| Compound | Space group | System | Theory | Result |
|---|---|---|---|---|
| ordered ZnSe0.8S0.2 | R3m | S-on-Se antisite defect (SSe), 3a position (0, 0, 0.95), optimal growth conditions for forming this defect | r²SCAN with HSE06 band edges | ΔEf(q = 0) with the Fermi energy at the VBM 0.08 eV |
| La3BO3N2 | Pnma | B vacancy defect (VB), in the growth limit that most favours this defect | r²SCAN with HSE06 band edges | ΔEf(q = +3) with the Fermi energy at the VBM 0.30 eV; ΔEf(q = +2) with the Fermi energy at the VBM 1.08 eV; ΔEf(q = +1) with the Fermi energy at the VBM 2.21 eV; ΔEf(q = 0) with the Fermi energy at the VBM 3.71 eV; ΔEf(q = -2) with the Fermi energy at the VBM 7.62 eV; ΔEf(q = -3) with the Fermi energy at the VBM 9.40 eV |